Relaxed structures from a DFT study of a neutral O atom on C's site in H-covered 4H-SiC(11-20)

They can include metastable forms, forms that only their symmetry keeps from distorting, and reference structures, such as a clean host or a free molecule. Many lattices were held, and may come from another functional. Learned potentials proposed many of the starting structures, and made any amorphous part.

A slab (63 C, 32 H, 1 O and 64 Si atoms), relaxed in r2SCAN+rVV10 with the first 32 atoms held:
160
Lattice="10.6518 0 0 0 10.0684 0 0 0 25" pbc="T T F"
H 2.848 2.021 6
H 8.174 2.021 6
H 1.073 4.538 6
H 6.399 4.538 6
H 4.253 7.055 6
H 9.579 7.055 6
H 0.702 9.572 6
H 6.028 9.572 6
H 0.509 2.25 6.335
H 5.835 2.25 6.335
H 4.06 4.767 6.335
H 9.386 4.767 6.335
H 1.266 7.284 6.335
H 6.592 7.284 6.335
H 3.041 9.801 6.335
H 8.367 9.801 6.335
Si 0 0 7.217
Si 5.326 0 7.217
C 0 1.89 7.217
C 5.326 1.89 7.217
Si 3.551 2.517 7.217
Si 8.877 2.517 7.217
C 3.551 4.407 7.217
C 8.877 4.407 7.217
Si 1.775 5.034 7.217
Si 7.101 5.034 7.217
C 1.775 6.924 7.217
C 7.101 6.924 7.217
Si 3.551 7.551 7.217
Si 8.877 7.551 7.217
C 3.551 9.441 7.217
C 8.877 9.441 7.217
Si 2.659 0.004 8.746
Si 7.982 0.004 8.743
C 2.667 1.896 8.747
C 7.989 1.894 8.744
Si 0.893 2.51 8.74
Si 6.219 2.523 8.742
C 0.888 4.391 8.735
C 6.218 4.404 8.745
Si 4.449 5.042 8.742
Si 9.772 5.037 8.737
C 9.76 6.93 8.742
Si 0.878 7.56 8.704
Si 6.21 7.558 8.744
C 0.885 9.436 8.745
C 6.211 9.44 8.748
C 4.442 6.933 8.75
C 1.775 6.924 10.194
Si 5.328 0.008 10.288
C 0.002 1.865 10.276
C 5.332 1.902 10.283
Si 3.558 2.524 10.287
Si 8.88 2.513 10.281
C 3.558 4.415 10.284
C 8.878 4.403 10.27
Si 1.78 5.025 10.253
Si 7.101 5.04 10.282
C 7.088 6.933 10.292
Si 3.555 7.556 10.297
Si 8.863 7.552 10.28
C 3.552 9.444 10.283
C 8.874 9.436 10.286
Si 0.001 10.043 10.29
Si 0.872 7.504 11.684
Si 2.68 0.001 11.831
Si 7.995 0.011 11.831
C 2.669 1.895 11.824
C 7.998 1.907 11.824
Si 0.885 2.487 11.806
Si 6.22 2.532 11.824
C 0.871 4.356 11.772
C 6.219 4.423 11.822
Si 9.759 5.019 11.809
Si 4.442 5.071 11.828
C 9.777 6.916 11.812
Si 6.195 7.566 11.847
C 6.217 9.453 11.827
C 4.398 6.965 11.886
C 0.915 9.382 11.854
O 1.871 6.587 12.768
Si 1.787 4.939 13.265
Si 0.02 0.009 13.397
Si 5.33 0.011 13.366
C 0.018 1.908 13.364
C 5.339 1.91 13.364
Si 3.567 2.527 13.366
Si 8.891 2.536 13.364
C 3.564 4.419 13.36
C 8.894 4.427 13.363
Si 7.114 5.058 13.36
C 7.13 6.95 13.369
Si 8.923 7.574 13.372
C 3.542 9.475 13.379
C 8.895 9.458 13.365
Si 3.423 7.596 13.509
Si 8.004 0.03 14.906
Si 2.67 0.057 14.924
C 2.688 1.945 14.914
C 8.006 1.925 14.901
Si 6.23 2.545 14.902
Si 0.914 2.562 14.903
C 6.227 4.432 14.895
C 0.935 4.488 14.868
Si 4.451 5.061 14.914
Si 9.807 5.099 14.886
C 4.447 6.943 14.949
C 9.88 6.99 14.885
Si 6.228 7.578 14.904
C 6.224 9.465 14.902
Si 1.074 7.697 15.035
C 0.889 9.559 14.966
Si 5.337 0.036 16.443
C 5.342 1.926 16.442
Si 3.576 2.568 16.449
Si 8.9 2.579 16.433
C 8.906 4.458 16.42
Si 7.135 5.08 16.424
C 7.15 6.967 16.428
Si 8.935 7.604 16.418
C 8.898 9.486 16.445
Si 0.001 0.083 16.473
C 0.014 1.973 16.454
C 3.573 4.446 16.455
Si 1.811 5.103 16.455
Si 3.579 7.591 16.502
C 3.567 9.476 16.457
C 1.82 6.976 16.612
C 7.995 1.933 17.939
C 0.88 4.439 17.938
C 6.223 4.425 17.928
C 6.266 9.46 17.94
Si 2.672 0.064 17.982
Si 8.005 0.06 17.965
C 2.662 1.936 17.953
Si 0.912 2.586 17.976
Si 6.244 2.565 17.957
Si 4.482 5.09 17.976
Si 9.788 5.099 17.956
C 4.521 6.961 17.988
C 9.791 6.968 17.957
Si 6.269 7.597 17.965
C 0.916 9.494 17.981
Si 0.878 7.627 18.075
H 8.5 2.305 18.839
H 1.393 4.815 18.837
H 6.743 4.771 18.834
H 9.225 7.319 18.83
H 5.747 9.796 18.849
H 3.174 2.308 18.851
H 4.025 7.324 18.899
H 0.428 9.875 18.891
H 0.225 2.114 19.214
H 5.555 2.101 19.198
H 3.797 4.612 19.211
H 9.096 4.616 19.186
H 6.983 7.142 19.195
H 3.37 9.67 19.216
H 8.691 9.672 19.208
H 1.474 7.223 19.39

A slab (63 C, 32 H, 1 O and 64 Si atoms), relaxed in r2SCAN+rVV10 with the first 32 atoms held:
160
Lattice="10.6518 0 0 0 10.0684 0 0 0 25" pbc="T T F"
H 2.848 2.021 6
H 8.174 2.021 6
H 1.073 4.538 6
H 6.399 4.538 6
H 4.253 7.055 6
H 9.579 7.055 6
H 0.702 9.572 6
H 6.028 9.572 6
H 0.509 2.25 6.335
H 5.835 2.25 6.335
H 4.06 4.767 6.335
H 9.386 4.767 6.335
H 1.266 7.284 6.335
H 6.592 7.284 6.335
H 3.041 9.801 6.335
H 8.367 9.801 6.335
Si 0 0 7.217
Si 5.326 0 7.217
C 0 1.89 7.217
C 5.326 1.89 7.217
Si 3.551 2.517 7.217
Si 8.877 2.517 7.217
C 3.551 4.407 7.217
C 8.877 4.407 7.217
Si 1.775 5.034 7.217
Si 7.101 5.034 7.217
C 1.775 6.924 7.217
C 7.101 6.924 7.217
Si 3.551 7.551 7.217
Si 8.877 7.551 7.217
C 3.551 9.441 7.217
C 8.877 9.441 7.217
Si 2.647 0.016 8.739
C 2.665 1.911 8.75
C 7.982 1.889 8.739
Si 0.898 2.526 8.74
Si 6.211 2.509 8.723
C 6.208 4.392 8.698
Si 9.807 5.038 8.727
C 9.756 6.927 8.746
Si 6.193 7.533 8.748
Si 0.876 7.557 8.744
C 0.878 9.439 8.745
C 6.204 9.415 8.745
Si 7.971 10.062 8.739
C 0.925 4.406 8.757
Si 4.442 5.041 8.768
C 4.42 6.932 8.757
C 5.301 1.85 10.234
C 8.919 4.4 10.238
Si 7.169 4.97 10.156
Si 10.634 -0.001 10.277
C -0.001 1.892 10.269
Si 3.553 2.541 10.3
Si 8.889 2.507 10.267
Si 1.799 5.046 10.323
C 1.748 6.937 10.292
C 7.063 6.861 10.312
Si 8.851 7.533 10.289
Si 3.511 7.571 10.291
C 8.855 9.419 10.271
C 3.516 9.45 10.277
Si 5.293 10.047 10.261
C 3.621 4.434 10.371
O 6.493 4.011 11.346
Si 6.251 2.391 11.713
Si 2.63 0.027 11.819
C 8.007 1.848 11.798
C 2.635 1.919 11.82
Si 0.856 2.538 11.821
C 0.843 4.424 11.832
Si 9.705 5.05 11.822
C 9.724 6.941 11.834
C 4.375 7.017 11.845
Si 0.851 7.568 11.83
Si 6.167 7.571 11.842
C 0.855 9.457 11.824
C 6.19 9.458 11.808
Si 7.983 10.047 11.814
Si 4.468 5.153 12.03
Si 5.291 0.045 13.345
C 5.314 1.979 13.302
Si 8.81 2.551 13.347
C 8.706 4.444 13.32
Si 10.608 0.032 13.359
C 10.599 1.93 13.355
Si 3.506 2.564 13.357
C 3.451 4.437 13.43
Si 1.698 5.064 13.383
Si 6.842 5.151 13.395
C 1.721 6.959 13.377
C 7.049 7.015 13.396
Si 3.492 7.606 13.383
Si 8.832 7.578 13.375
C 3.509 9.493 13.371
C 8.842 9.457 13.368
Si 2.607 0.046 14.905
Si 7.936 0.037 14.895
C 2.612 1.937 14.897
C 7.932 1.93 14.889
Si 0.826 2.556 14.895
Si 6.162 2.567 14.895
C 0.779 4.44 14.901
Si 9.642 5.065 14.883
C 4.376 6.966 14.917
C 9.699 6.955 14.909
Si 0.823 7.583 14.908
Si 6.147 7.609 14.922
C 0.834 9.473 14.9
C 6.153 9.496 14.899
C 6.121 4.44 14.97
Si 4.351 5.068 14.953
Si 5.255 0.05 16.435
Si 10.585 0.038 16.432
C 5.255 1.935 16.427
C 10.584 1.925 16.433
Si 3.486 2.565 16.441
Si 8.814 2.56 16.428
C 8.79 4.439 16.443
Si 1.686 5.072 16.444
C 1.709 6.96 16.447
Si 3.478 7.595 16.448
Si 8.804 7.592 16.44
C 3.488 9.477 16.445
C 8.815 9.474 16.437
C 3.456 4.444 16.481
Si 7.026 5.077 16.474
C 7.033 6.968 16.457
C 2.574 1.922 17.945
C 7.902 1.925 17.935
C 0.774 4.419 17.946
C 9.712 6.957 17.947
C 0.847 9.456 17.937
C 6.173 9.465 17.936
Si 2.591 0.051 17.967
Si 7.919 0.054 17.959
Si 0.82 2.557 17.959
Si 6.148 2.563 17.958
C 6.106 4.426 17.979
Si 4.358 5.091 18
Si 9.687 5.085 17.964
C 4.384 6.964 17.96
Si 0.812 7.595 17.965
Si 6.137 7.604 17.974
H 3.079 2.296 18.846
H 8.412 2.298 18.833
H 9.202 7.328 18.846
H 0.331 9.809 18.843
H 5.661 9.823 18.842
H 1.291 4.767 18.852
H 6.609 4.758 18.899
H 3.876 7.345 18.856
H 0.13 2.079 19.194
H 5.456 2.068 19.185
H 3.675 4.643 19.248
H 8.989 4.627 19.201
H 1.499 7.127 19.206
H 6.825 7.143 19.217
H 3.277 9.657 19.208
H 8.607 9.661 19.199

A slab (63 C, 32 H, 1 O and 64 Si atoms), relaxed in r2SCAN+rVV10 with the first 32 atoms held:
160
Lattice="10.6518 0 0 0 10.0684 0 0 0 25" pbc="T T F"
H 2.848 2.021 6
H 8.174 2.021 6
H 1.073 4.538 6
H 6.399 4.538 6
H 4.253 7.055 6
H 9.579 7.055 6
H 0.702 9.572 6
H 6.028 9.572 6
H 0.509 2.25 6.335
H 5.835 2.25 6.335
H 4.06 4.767 6.335
H 9.386 4.767 6.335
H 1.266 7.284 6.335
H 6.592 7.284 6.335
H 3.041 9.801 6.335
H 8.367 9.801 6.335
Si 0 0 7.217
Si 5.326 0 7.217
C 0 1.89 7.217
C 5.326 1.89 7.217
Si 3.551 2.517 7.217
Si 8.877 2.517 7.217
C 3.551 4.407 7.217
C 8.877 4.407 7.217
Si 1.775 5.034 7.217
Si 7.101 5.034 7.217
C 1.775 6.924 7.217
C 7.101 6.924 7.217
Si 3.551 7.551 7.217
Si 8.877 7.551 7.217
C 3.551 9.441 7.217
C 8.877 9.441 7.217
Si 2.655 0.001 8.74
Si 7.985 0.004 8.743
C 2.655 1.893 8.738
C 7.992 1.898 8.746
Si 0.888 2.525 8.74
Si 6.219 2.518 8.73
C 0.877 4.407 8.743
C 6.222 4.403 8.734
Si 4.446 5.036 8.73
Si 9.76 5.044 8.746
C 4.444 6.927 8.74
C 9.765 6.934 8.749
Si 6.213 7.55 8.743
Si 0.887 7.559 8.743
C 0.884 9.439 8.746
C 6.217 9.427 8.741
C 5.315 1.857 10.244
Si 0.006 0.009 10.286
C 0.007 1.904 10.283
Si 3.548 2.516 10.264
Si 8.889 2.528 10.282
C 3.527 4.407 10.251
C 8.866 4.41 10.305
Si 1.767 5.044 10.272
Si 7.112 5.038 10.261
C 1.786 6.934 10.277
C 7.101 6.913 10.3
Si 3.562 7.549 10.279
Si 8.886 7.556 10.296
C 3.554 9.432 10.276
C 8.877 9.449 10.284
Si 5.326 10.049 10.269
O 5.928 4.179 11.37
Si 2.682 0.01 11.818
Si 8.001 0.027 11.823
C 2.681 1.906 11.814
C 7.982 1.945 11.816
Si 0.903 2.537 11.82
Si 6.191 2.45 11.766
C 0.911 4.422 11.819
Si 4.393 5.032 11.778
Si 9.781 5.05 11.845
C 4.483 6.907 11.813
C 9.783 6.946 11.829
Si 0.909 7.566 11.822
C 0.906 9.454 11.818
C 6.228 9.454 11.814
Si 6.253 7.557 11.852
C 5.356 1.943 13.341
C 3.611 4.418 13.344
Si 0.032 0.036 13.358
Si 5.355 0.028 13.357
C 0.028 1.924 13.359
Si 3.573 2.534 13.355
Si 8.904 2.564 13.363
C 8.966 4.435 13.403
Si 1.815 5.057 13.355
C 1.813 6.949 13.356
C 7.162 7.026 13.408
Si 3.592 7.562 13.361
Si 8.923 7.604 13.381
C 3.584 9.456 13.35
C 8.911 9.49 13.355
Si 7.225 5.147 13.466
Si 2.699 0.026 14.895
Si 8.021 0.044 14.899
C 2.702 1.919 14.892
C 8.023 1.935 14.895
Si 0.927 2.551 14.896
Si 6.253 2.571 14.895
C 0.958 4.434 14.908
C 6.268 4.446 14.943
Si 4.503 5.063 14.899
Si 9.827 5.071 14.917
C 4.486 6.957 14.895
C 9.814 6.964 14.905
Si 0.931 7.582 14.9
Si 6.261 7.607 14.924
C 0.924 9.469 14.89
C 6.241 9.493 14.9
Si 0.032 0.036 16.428
Si 5.355 0.05 16.434
C 0.036 1.924 16.431
C 5.363 1.934 16.432
Si 3.599 2.56 16.426
Si 8.921 2.563 16.432
C 3.607 4.438 16.438
Si 1.842 5.069 16.438
C 1.826 6.958 16.435
Si 3.592 7.588 16.431
Si 8.914 7.593 16.436
C 3.59 9.47 16.432
C 8.914 9.474 16.433
C 8.929 4.44 16.453
Si 7.157 5.076 16.462
C 7.146 6.965 16.455
C 2.686 1.919 17.931
C 8.01 1.921 17.937
C 0.916 4.421 17.936
C 4.5 6.955 17.94
C 9.829 6.956 17.942
C 0.953 9.455 17.927
C 6.275 9.463 17.933
Si 2.697 0.048 17.954
Si 8.022 0.052 17.957
Si 0.935 2.559 17.951
Si 6.26 2.563 17.96
C 6.242 4.424 17.976
Si 4.496 5.082 17.967
Si 9.823 5.083 17.971
Si 0.928 7.593 17.954
Si 6.248 7.602 17.97
H 3.194 2.291 18.831
H 8.519 2.294 18.836
H 1.434 4.758 18.846
H 3.983 7.324 18.836
H 9.325 7.328 18.844
H 0.438 9.802 18.835
H 5.765 9.818 18.841
H 6.738 4.753 18.902
H 0.246 2.088 19.19
H 5.566 2.074 19.188
H 3.789 4.623 19.198
H 9.146 4.622 19.217
H 1.62 7.129 19.194
H 6.931 7.144 19.216
H 3.383 9.653 19.194
H 8.709 9.652 19.196

A slab (63 C, 32 H, 1 O and 64 Si atoms), relaxed in r2SCAN+rVV10 with the first 32 atoms held:
160
Lattice="10.6518 0 0 0 10.0684 0 0 0 25" pbc="T T F"
H 2.848 2.021 6
H 8.174 2.021 6
H 1.073 4.538 6
H 6.399 4.538 6
H 4.253 7.055 6
H 9.579 7.055 6
H 0.702 9.572 6
H 6.028 9.572 6
H 0.509 2.25 6.335
H 5.835 2.25 6.335
H 4.06 4.767 6.335
H 9.386 4.767 6.335
H 1.266 7.284 6.335
H 6.592 7.284 6.335
H 3.041 9.801 6.335
H 8.367 9.801 6.335
Si 0 0 7.217
Si 5.326 0 7.217
C 0 1.89 7.217
C 5.326 1.89 7.217
Si 3.551 2.517 7.217
Si 8.877 2.517 7.217
C 3.551 4.407 7.217
C 8.877 4.407 7.217
Si 1.775 5.034 7.217
Si 7.101 5.034 7.217
C 1.775 6.924 7.217
C 7.101 6.924 7.217
Si 3.551 7.551 7.217
Si 8.877 7.551 7.217
C 3.551 9.441 7.217
C 8.877 9.441 7.217
Si 7.993 0.011 8.746
C 2.667 1.867 8.739
C 8 1.904 8.75
Si 0.897 2.516 8.737
Si 6.23 2.524 8.742
C 0.885 4.397 8.733
Si 4.459 5.017 8.726
Si 9.767 5.048 8.737
C 4.444 6.912 8.741
C 9.735 6.937 8.746
Si 0.843 7.56 8.718
C 0.888 9.437 8.742
C 6.218 9.442 8.746
Si 2.663 10.048 8.745
C 6.23 4.409 8.751
Si 6.217 7.563 8.766
C 3.543 4.349 10.225
C 1.72 6.925 10.22
Si 3.46 7.501 10.185
Si 0.019 0.013 10.282
Si 5.365 0 10.299
C 0.021 1.908 10.28
C 5.345 1.897 10.281
Si 3.564 2.485 10.259
Si 8.901 2.551 10.281
C 8.887 4.437 10.281
Si 1.772 5.028 10.256
Si 7.105 5.08 10.292
C 7.059 6.97 10.346
Si 8.862 7.575 10.31
C 3.584 9.38 10.304
C 8.898 9.461 10.28
O 3.914 6.569 11.572
Si 2.697 0.005 11.826
Si 8.05 0.058 11.823
C 2.7 1.897 11.813
C 8.035 1.953 11.822
Si 0.923 2.534 11.815
Si 6.242 2.545 11.821
C 0.923 4.423 11.812
C 6.205 4.465 11.819
Si 4.388 4.927 11.76
Si 9.796 5.061 11.817
C 9.806 6.951 11.82
Si 0.933 7.566 11.814
C 0.924 9.454 11.811
C 6.301 9.549 11.829
Si 6.248 7.688 12.008
C 3.593 4.417 13.348
Si 1.828 5.079 13.343
C 1.906 6.974 13.325
Si 3.794 7.602 13.292
C 3.618 9.48 13.342
Si 0.057 0.026 13.357
Si 5.389 0.051 13.357
C 0.051 1.919 13.357
C 5.375 1.937 13.369
Si 3.595 2.526 13.358
Si 8.929 2.555 13.358
C 8.921 4.435 13.357
Si 7.148 5.077 13.364
C 7.232 6.955 13.425
Si 8.966 7.582 13.374
C 8.939 9.473 13.357
Si 2.727 0.02 14.886
Si 8.052 0.031 14.894
C 2.719 1.916 14.894
C 8.047 1.924 14.894
Si 0.947 2.547 14.888
Si 6.275 2.55 14.899
C 0.949 4.435 14.88
C 6.277 4.432 14.896
Si 4.507 5.055 14.886
Si 9.829 5.072 14.889
C 4.534 6.937 14.891
C 9.871 6.962 14.897
Si 0.997 7.58 14.872
Si 6.303 7.574 14.921
C 0.957 9.466 14.885
C 6.276 9.465 14.891
Si 0.064 0.03 16.421
Si 5.388 0.029 16.427
C 0.06 1.919 16.427
C 5.386 1.918 16.433
Si 3.618 2.548 16.423
Si 8.944 2.553 16.425
C 3.615 4.427 16.421
C 8.943 4.434 16.429
Si 1.848 5.064 16.415
Si 7.175 5.068 16.433
C 1.864 6.951 16.421
Si 3.625 7.579 16.412
Si 8.96 7.586 16.429
C 3.622 9.461 16.422
C 8.946 9.467 16.431
C 7.191 6.955 16.457
Si 2.729 0.039 17.946
C 2.71 1.911 17.93
C 8.036 1.916 17.933
Si 0.959 2.552 17.945
C 0.932 4.414 17.919
C 6.252 4.413 17.928
Si 4.509 5.077 17.945
C 4.533 6.948 17.927
C 9.868 6.949 17.935
Si 0.967 7.585 17.94
C 0.986 9.447 17.92
C 6.309 9.451 17.931
Si 8.054 0.044 17.953
Si 6.283 2.552 17.953
Si 9.842 5.078 17.951
Si 6.284 7.589 17.968
H 3.219 2.281 18.83
H 8.544 2.288 18.833
H 1.45 4.763 18.825
H 6.761 4.763 18.839
H 4.01 7.32 18.818
H 9.364 7.322 18.836
H 0.472 9.79 18.83
H 5.796 9.805 18.837
H 0.269 2.086 19.185
H 5.596 2.084 19.193
H 3.815 4.615 19.182
H 9.155 4.615 19.191
H 1.663 7.121 19.178
H 6.956 7.13 19.22
H 3.418 9.644 19.185
H 8.741 9.651 19.194

A slab (63 C, 32 H, 1 O and 64 Si atoms), relaxed in r2SCAN+rVV10 with the first 32 atoms held:
160
Lattice="10.6518 0 0 0 10.0684 0 0 0 25" pbc="T T F"
H 2.848 2.021 6
H 8.174 2.021 6
H 1.073 4.538 6
H 6.399 4.538 6
H 4.253 7.055 6
H 9.579 7.055 6
H 0.702 9.572 6
H 6.028 9.572 6
H 0.509 2.25 6.335
H 5.835 2.25 6.335
H 4.06 4.767 6.335
H 9.386 4.767 6.335
H 1.266 7.284 6.335
H 6.592 7.284 6.335
H 3.041 9.801 6.335
H 8.367 9.801 6.335
Si 0 0 7.217
Si 5.326 0 7.217
C 0 1.89 7.217
C 5.326 1.89 7.217
Si 3.551 2.517 7.217
Si 8.877 2.517 7.217
C 3.551 4.407 7.217
C 8.877 4.407 7.217
Si 1.775 5.034 7.217
Si 7.101 5.034 7.217
C 1.775 6.924 7.217
C 7.101 6.924 7.217
Si 3.551 7.551 7.217
Si 8.877 7.551 7.217
C 3.551 9.441 7.217
C 8.877 9.441 7.217
Si 7.973 0.003 8.734
C 2.656 1.887 8.736
C 7.981 1.894 8.737
Si 0.89 2.519 8.737
Si 6.212 2.521 8.737
C 0.896 4.399 8.743
C 6.211 4.404 8.741
Si 9.781 5.035 8.734
Si 4.442 5.061 8.734
C 9.789 6.926 8.729
Si 0.902 7.553 8.742
Si 6.194 7.552 8.732
C 0.882 9.434 8.747
C 6.205 9.434 8.741
Si 2.653 10.06 8.741
C 4.41 6.952 8.783
C 7.164 6.92 10.224
Si 8.903 7.555 10.248
Si 10.64 0.005 10.277
C 5.316 1.885 10.27
C 10.644 1.894 10.269
Si 3.537 2.506 10.266
Si 8.872 2.507 10.271
C 3.545 4.394 10.257
C 8.886 4.393 10.265
Si 1.767 5.03 10.284
Si 7.124 5.022 10.258
C 1.759 6.913 10.303
C 8.866 9.438 10.266
C 3.539 9.452 10.294
Si 5.304 10.063 10.265
Si 3.516 7.57 10.432
O 4.871 6.568 11.371
Si 4.5 4.919 11.748
Si 6.313 7.502 11.747
Si 2.637 0.031 11.822
C 2.635 1.919 11.802
C 7.978 1.864 11.804
Si 0.864 2.529 11.81
Si 6.216 2.483 11.806
C 0.869 4.411 11.811
C 6.252 4.352 11.801
Si 9.749 5.04 11.808
C 9.731 6.933 11.807
Si 0.849 7.555 11.824
C 0.865 9.446 11.814
C 6.157 9.378 11.802
Si 7.965 10.041 11.805
Si 5.271 0.003 13.348
Si 10.62 0.011 13.349
C 5.301 1.9 13.336
C 10.626 1.904 13.347
Si 3.524 2.541 13.334
Si 8.853 2.515 13.345
C 8.86 4.406 13.344
C 3.546 4.465 13.298
Si 7.088 5.017 13.348
Si 1.742 5.069 13.34
C 7.059 6.912 13.328
Si 8.845 7.554 13.346
Si 3.374 7.684 13.27
C 8.841 9.438 13.349
C 1.652 6.945 13.387
C 3.481 9.548 13.391
C 4.372 6.974 14.805
Si 7.946 0.014 14.882
Si 2.608 0.062 14.903
C 7.954 1.907 14.879
C 2.622 1.957 14.886
Si 0.849 2.549 14.886
Si 6.179 2.532 14.878
C 0.857 4.43 14.876
C 6.178 4.421 14.874
Si 4.407 5.085 14.853
Si 9.733 5.055 14.885
C 9.695 6.945 14.897
Si 0.816 7.577 14.905
Si 6.149 7.57 14.854
C 0.838 9.467 14.895
C 6.171 9.453 14.873
Si 5.273 0.026 16.409
Si 10.596 0.028 16.423
C 5.282 1.915 16.412
C 10.608 1.916 16.423
Si 8.84 2.543 16.417
Si 3.518 2.565 16.413
C 3.519 4.444 16.397
C 8.837 4.423 16.419
Si 1.745 5.067 16.41
Si 7.065 5.058 16.41
C 7.04 6.946 16.402
C 1.728 6.953 16.423
Si 3.495 7.59 16.369
Si 8.807 7.577 16.42
C 3.503 9.472 16.421
C 8.827 9.458 16.425
Si 2.615 0.043 17.947
Si 7.933 0.037 17.945
C 2.608 1.918 17.92
C 7.926 1.909 17.922
Si 6.175 2.549 17.935
Si 0.856 2.553 17.94
C 0.826 4.414 17.912
C 6.144 4.412 17.911
Si 4.402 5.085 17.924
Si 9.73 5.071 17.941
C 9.73 6.943 17.923
C 4.402 6.953 17.891
Si 0.834 7.585 17.944
Si 6.15 7.584 17.923
C 0.868 9.448 17.924
C 6.19 9.445 17.911
H 3.113 2.286 18.823
H 8.433 2.281 18.823
H 1.339 4.764 18.82
H 6.658 4.76 18.819
H 3.878 7.328 18.781
H 9.226 7.307 18.828
H 0.356 9.795 18.833
H 5.67 9.789 18.818
H 0.17 2.086 19.181
H 5.483 2.08 19.172
H 3.707 4.62 19.159
H 9.048 4.6 19.181
H 1.513 7.114 19.189
H 6.839 7.108 19.16
H 8.618 9.641 19.186
H 3.298 9.652 19.191

A slab (63 C, 31 H, 1 O and 64 Si atoms, net moment 1 μB), relaxed in r2SCAN+rVV10 with the first 32 atoms held:
159
Lattice="10.6518 0 0 0 10.0684 0 0 0 25" pbc="T T F"
H 2.848 2.021 6
H 8.174 2.021 6
H 1.073 4.538 6
H 6.399 4.538 6
H 4.253 7.055 6
H 9.579 7.055 6
H 0.702 9.572 6
H 6.028 9.572 6
H 0.509 2.25 6.335
H 5.835 2.25 6.335
H 4.06 4.767 6.335
H 9.386 4.767 6.335
H 1.266 7.284 6.335
H 6.592 7.284 6.335
H 3.041 9.801 6.335
H 8.367 9.801 6.335
Si 0 0 7.217
Si 5.326 0 7.217
C 0 1.89 7.217
C 5.326 1.89 7.217
Si 3.551 2.517 7.217
Si 8.877 2.517 7.217
C 3.551 4.407 7.217
C 8.877 4.407 7.217
Si 1.775 5.034 7.217
Si 7.101 5.034 7.217
C 1.775 6.924 7.217
C 7.101 6.924 7.217
Si 3.551 7.551 7.217
Si 8.877 7.551 7.217
C 3.551 9.441 7.217
C 8.877 9.441 7.217
Si 2.653 0.005 8.738
Si 7.98 0.005 8.739
C 2.661 1.895 8.742
C 7.988 1.896 8.742
Si 0.892 2.522 8.739
Si 6.218 2.523 8.738
C 0.892 4.403 8.744
C 6.218 4.403 8.741
Si 4.448 5.038 8.737
Si 9.774 5.039 8.738
C 4.439 6.929 8.742
C 9.765 6.93 8.743
Si 0.883 7.556 8.739
Si 6.209 7.556 8.738
C 0.883 9.437 8.744
C 6.21 9.437 8.744
Si 5.322 0.003 10.277
Si 10.647 0.003 10.277
C 0 1.895 10.274
C 5.325 1.895 10.273
Si 3.552 2.52 10.276
Si 8.879 2.521 10.277
C 3.554 4.406 10.271
C 8.879 4.408 10.273
Si 1.78 5.036 10.278
Si 7.105 5.036 10.272
C 1.775 6.929 10.275
C 7.102 6.929 10.273
Si 3.548 7.554 10.276
Si 8.875 7.554 10.277
C 3.547 9.441 10.275
C 8.873 9.441 10.275
Si 2.661 0.003 11.812
Si 7.987 0.004 11.812
C 2.662 1.895 11.812
C 7.987 1.896 11.812
Si 0.886 2.52 11.811
Si 6.214 2.52 11.807
C 0.888 4.406 11.812
C 6.215 4.407 11.806
Si 4.439 5.037 11.806
Si 9.766 5.033 11.811
C 4.439 6.93 11.812
C 9.764 6.929 11.815
Si 0.888 7.552 11.812
Si 6.214 7.554 11.809
C 0.886 9.44 11.814
C 6.212 9.44 11.813
Si 5.323 0.001 13.347
C 5.323 1.892 13.344
Si 8.877 2.521 13.345
C 3.545 4.405 13.341
C 8.879 4.406 13.349
Si 1.773 5.036 13.347
Si 7.108 5.041 13.341
C 7.102 6.932 13.349
Si 3.551 7.55 13.347
Si 0 0.003 13.35
C 10.65 1.895 13.352
Si 3.55 2.52 13.35
C 1.775 6.929 13.353
Si 8.877 7.556 13.351
C 3.549 9.437 13.353
C 8.876 9.443 13.354
Si 7.986 0.007 14.886
C 2.658 1.891 14.884
C 7.982 1.9 14.885
Si 0.885 2.521 14.885
Si 6.201 2.522 14.871
C 0.888 4.408 14.891
C 6.211 4.404 14.861
Si 4.437 5.021 14.868
Si 9.755 5.044 14.886
C 4.441 6.921 14.884
C 9.766 6.935 14.893
Si 0.891 7.553 14.888
Si 6.212 7.556 14.88
C 0.886 9.439 14.89
C 6.211 9.443 14.891
Si 2.662 10.066 14.888
Si 7.146 5.065 16.308
Si 5.322 0.002 16.427
Si 10.645 0.006 16.421
C 5.319 1.898 16.43
C 10.643 1.894 16.424
Si 3.549 2.52 16.404
Si 8.883 2.533 16.411
C 3.555 4.396 16.423
C 8.867 4.403 16.437
Si 1.782 5.039 16.43
C 1.787 6.925 16.43
C 7.103 6.92 16.43
Si 3.556 7.547 16.419
Si 8.877 7.567 16.422
C 3.557 9.432 16.435
C 8.868 9.453 16.437
O 6.147 4.359 17.697
C 2.639 1.887 17.922
C 7.947 1.942 17.928
Si 0.884 2.524 17.944
Si 6.218 2.568 17.891
C 0.855 4.387 17.929
Si 4.469 5.03 17.888
C 4.497 6.878 17.921
C 9.785 6.923 17.931
Si 0.887 7.559 17.946
C 0.912 9.421 17.923
C 6.242 9.425 17.936
Si 2.656 0.014 17.951
Si 7.973 0.049 17.953
Si 9.756 5.049 17.96
Si 6.235 7.555 17.958
H 3.148 2.262 18.821
H 8.461 2.307 18.826
H 1.365 4.733 18.841
H 3.986 7.199 18.84
H 9.28 7.298 18.832
H 0.398 9.766 18.832
H 5.718 9.768 18.842
H 0.197 2.049 19.183
H 5.517 2.396 19.183
H 4.081 4.439 19.186
H 9.044 4.598 19.193
H 1.578 7.092 19.187
H 6.919 7.061 19.189
H 3.343 9.621 19.194
H 8.671 9.696 19.201
